Calculated properties

Compound, Symmetry, Case, Method, Density of states N(E) averaged over approximately EF ± 0.2 eV [states/eV per atom]
Zr6RuIn, R-3, -, optB88-vdW, 1.032
HfNb2N, P4/nmm, "(101) surface, 9.3 Å film", optB88-vdW, 0.882